Calculated properties

We ran LDA on beta-cristobalite SiO2 (I-42d) and found that its mean electron effective mass is 1.88 m_e. Experiment gives SiO2 (amorphous) an electron mass of 0.5 m_e (film, tunnelling effective mass, thermally grown thin oxide, Fowler-Nordheim tunnelling).

We ran r²SCAN on Cu7Cd (Fm-3m) and found that its formation energy is 0.07 eV/atom.